DFT results

When rhombohedral ordered Ta0.5Nb0.5VO3 [#146] is calculated with r²SCAN, the lattice constant a is 5.134 Å and the lattice constant c is 14.57 Å.
We ran r²SCAN on Cd substituting for Pd in Hf3Pd3Zn2 [P63/mcm] (1 in 12) and found that its lattice constant a is 7.888 Å, its lattice constant c is 5.190 Å, its mean distance from the doped site to its 11 nearest neighbours is 2.873 Å and its change in volume per atom is 0.898 %.
We ran r²SCAN on the Cu_Cd defect (site 1 of 6) in monoclinic ordered CdS0.5Se0.5 [#6] (1 in every 12 substituted) and found that its lattice constant a is 7.261 Å, its lattice constant b is 4.195 Å, its lattice constant c is 10.36 Å, its mean distance from the doped site to its 4 nearest neighbours is 2.400 Å and its change in volume per atom is -2.837 %.
We ran r²SCAN on Sb substituting for S in Cu2InBS4 [I-4] (1 in 20) and found that its lattice constant a is 5.256 Å, its lattice constant c is 10.33 Å, its mean distance from the doped site to its nearest neighbour is 2.257 Å and its change in volume per atom is 2.152 %.